DFT results

With DFT-PBEsol, we obtain for CaTaIr (P4/nmm, tetragonal) (remark: without LO-TO splitting) a highest-frequency Γ mode without LO–TO splitting of 201 1/cm.
With DFT-PBEsol, we obtain for Cu2InGaO4 (Pmma, orthorhombic) (remark: without LO-TO splitting) a highest-frequency Γ mode without LO–TO splitting of 723 1/cm.
With r²SCAN+rVV10, we obtain for MoPtTe4 (P-3m1) (remark: without LO-TO splitting) a highest-frequency Γ mode without LO–TO splitting of 179 1/cm.
With DFT (LDA), we obtain for WH (P6_3/mmc, hexagonal) ((0001) in-plane biaxial strain of -3%) (remark: without LO-TO splitting) a highest-frequency Γ mode without LO–TO splitting of 1128 1/cm.
Calculations on IrRhAgGa (F-43m, cubic) (with the lattice vectors of IrRhZnGa) with PET-OMAD-S (machine-learned potential) (remark: without LO-TO splitting) yield a highest-frequency Γ mode without LO–TO splitting of 260 1/cm.
Calculations on InGeGaTe3 (I4mm, tetragonal) ((100) in-plane biaxial strain of +1%) with PET-OMat-S (machine-learned potential) (remark: without LO-TO splitting) yield a highest-frequency Γ mode without LO–TO splitting of 148 1/cm.
Calculations on TeAsCl (P6_3mc, hexagonal) (uniaxially strained by +2.4% along [1-100], zero transverse strain) with r²SCAN+D3(BJ) (remark: without LO-TO splitting) yield a highest-frequency Γ mode without LO–TO splitting of 257 1/cm.
Calculations on TiAl4 (I4/mmm, tetragonal) with DFT-PBEsol (remark: without LO-TO splitting) yield a highest-frequency Γ mode without LO–TO splitting of 305 1/cm.
With DFT-r2SCAN, we obtain for HfPdCuSi2 (I-4m2, tetragonal) (remark: without LO-TO splitting) a highest-frequency Γ mode without LO–TO splitting of 545 1/cm.
With DFT-PBEsol, we obtain for BePbGe2P4 (I-4) (remark: without LO-TO splitting) a highest-frequency Γ mode without LO–TO splitting of 496 1/cm.
With DFT-HSE06, we obtain for VP2 (C2/m, monoclinic) (remark: without LO-TO splitting) a highest-frequency Γ mode without LO–TO splitting of 487 1/cm.
Calculations on Cs2Al2P2S (C2/m, monoclinic) ((001) in-plane biaxial strain of +2%) with PET-OMat-S (machine-learned potential) (remark: without LO-TO splitting) yield a highest-frequency Γ mode without LO–TO splitting of 402 1/cm.
With PET-OMat-S (machine-learned potential), we obtain for Cd2Sn2P3Sb (C2) (+1.5% biaxial strain in the (010) plane) (remark: without LO-TO splitting) a highest-frequency Γ mode without LO–TO splitting of 300 1/cm.
Calculations on Zn5S3Te2 (Imm2, orthorhombic) with DFT-r2SCAN (remark: without LO-TO splitting) yield a highest-frequency Γ mode without LO–TO splitting of 331 1/cm.
With DFT-r2SCAN, we obtain for Co8B3C (P422, tetragonal) (remark: doubtful; without LO-TO splitting) a highest-frequency Γ mode without LO–TO splitting of 548 1/cm.
Calculations on SrCuGe (P6_3/mmc, hexagonal) ((11-20) in-plane biaxial strain of -0.8%) with DFT-HSE06 (remark: without LO-TO splitting) yield a highest-frequency Γ mode without LO–TO splitting of 216 1/cm.
Calculations on Y2CN2O2 (P6_3/mmc, hexagonal) (uniaxially strained by +0.75% along [0001]) with DFT-r2SCAN (remark: without LO-TO splitting) yield a highest-frequency Γ mode without LO–TO splitting of 2224 1/cm.
Calculations on In4AsP3 (Pm-3m, cubic) with DFT-r2SCAN (remark: without LO-TO splitting) yield a highest-frequency Γ mode without LO–TO splitting of 246 1/cm.
Calculations on Co3Si (Pm-3m) with DFT-r2SCAN (remark: without LO-TO splitting) yield a highest-frequency Γ mode without LO–TO splitting of 320 1/cm.
With DFT-PBEsol, we obtain for Ag2GeSeTe (P2_1/m, monoclinic) (remark: without LO-TO splitting) a highest-frequency Γ mode without LO–TO splitting of 216 1/cm.
With HSE06+D3, we obtain for HfMo2O8 (P-3m1, trigonal) (under biaxial strain of -3.6% in the (0001) plane, other dimensions fixed) (remark: without LO-TO splitting) a highest-frequency Γ mode without LO–TO splitting of 1102 1/cm.
Calculations on KRbBi2S4 (C2) with DFT-HSE06 (remark: without LO-TO splitting) yield a highest-frequency Γ mode without LO–TO splitting of 307 1/cm.
Calculations on Y2IrSi (Amm2, orthorhombic) (uniaxially strained by +2% along [001], zero transverse strain) with DFT-PBEsol (remark: without LO-TO splitting) yield a highest-frequency Γ mode without LO–TO splitting of 323 1/cm.
Calculations on Mg2ScSn (P4/mmm, tetragonal) (under 4 GPa) with BEEF-vdW (remark: without LO-TO splitting) yield a highest-frequency Γ mode without LO–TO splitting of 291 1/cm.